Simulation summary

| formula | space group | system | functional | remark | surface energy γ [J m⁻²] | measured |
|---|---|---|---|---|---|---|
| orthorhombic TaW2Si6 | Fmmm | (001) surface, d_slab = 13.8 Å | PET-OMat-S (machine-learned potential) | - | 2.0 | - |
| trigonal Si2CGe | P3m1 | (11-20) surface, d_slab = 3.4 Å | DFT (PBE) | doubtful: it includes the strain energy of another functional's geometry | 0.3 | - |
| rhombohedral ZnSiSb2 | R3m | (11-20) surface, d_slab = 6.4 Å | PET-OMat-S (machine-learned potential) | - | 0.3 | - |
| rock-salt strontium telluride | - | (110) surface, d_slab = 11.7 Å | PET-OMat-S (machine-learned potential) | - | 0.6 | - |
| rock-salt TiN | Fm-3m | (001) surface, 16.8 Å film | r2SCAN meta-GGA | doubtful: it includes the strain energy of another functional's geometry | 1.4 | - |
| Sn2SeTe | R-3m | (11-20) surface, 10.8 Å film | DFT (PBEsol) | - | 0.4 | - |
| ZrO2 | Pca21 | (100) surface, 5.3 Å film | DFT (PBEsol) | - | 1.3 | ZrO2 (monoclinic, P21/c): mean surface energy = 3.4 J/m² (surface enthalpy, anhydrous surface, averaged over facets, calorimetry on nanoparticles) |
| monoclinic Na6ZnSn2 | C2/m | (010) surface, d_slab = 8.1 Å | DFT-LDA | doubtful: it includes the strain energy of another functional's geometry | 0.5 | - |
| orthorhombic ordered Hf0.5Ti0.5Si2 | F222 | (110) surface, d_slab = 4.3 Å | RPBE | doubtful: it includes the strain energy of another functional's geometry | 1.8 | - |
| monoclinic FeCo3 | C2/c | (001) surface, d_slab = 4.0 Å | DFT (PBEsol) | - | 2.5 | - |
| B2 MgY | - | (110) surface, d_slab = 16.1 Å | SevenNet-0 (machine-learned potential) | - | 0.6 | - |
| rhombohedral ordered In0.6Al0.4P0.2As0.8 | R3m | (11-20) surface, d_slab = 4.2 Å | DFT (PBEsol) | doubtful: it includes the strain energy of another functional's geometry | 0.5 | - |